Simulation summary

formula, theory, remark, result
R3̄m Bi₃Se₄ (0001)/P6₃/mmc MoSe₂ (0001) stack, r²SCAN+rVV10, -, d_min (film–substrate) 3.54 Å; interfacial dipole energy -0.00305 eV
vertical PtSSe/ZrS₂ heterostructure of monolayers, r²SCAN+rVV10, -, interlayer adhesion energy 14.6 meV Å⁻²; interlayer spacing 3.37 Å; interface dipole potential step -0.111 eV
Pnnm PtGe2(101) on I41/amd HfSiO4(100), r²SCAN+rVV10, this method failed a lab check: work of separation, work of separation per unit area 0.863 J/m^2
"P3̄m1 SnS₂ (0001) on a F4̄3m GaN (110) substrate, coincidence cell 2", r²SCAN+rVV10 with HSE06 band edges, -, valence band offset of the film with respect to the substrate -1.01 eV; conduction band offset of the film with respect to the substrate -1.73 eV
a-CaO deposited on GaN, dielectric-dependent PBE0, a learned potential made the glass, calculated band gap of the dielectric 4.77 eV
P4₁2₁2 TeO₂ (100) on a Fm3̄m NaCl (100) substrate, r²SCAN+rVV10 with HSE06 band edges, -, valence band offset of the film with respect to the substrate 0.382 eV; conduction band offset of the film with respect to the substrate -2.18 eV
Pbcn Mo2C(101) on R-3m GaGeTe(0001), r²SCAN+rVV10 with HSE06 band edges, this method failed a lab check: a barrier's change between two metals on one substrate, electron injection barrier 0.653 eV; hole injection barrier 0.151 eV
Fm-3m TaC(100) on I4/mmm SrO2(001), r²SCAN+rVV10 with HSE06 band edges, this method failed a lab check: a barrier's change between two metals on one substrate, electron injection barrier 3.10 eV; hole injection barrier 1.60 eV